Calculated properties

Compound	Symmetry	Functional	Average La Bader charge [e]	Average In Bader charge [e]
LaMgIn	Imma	r2SCAN	1.07	-1.85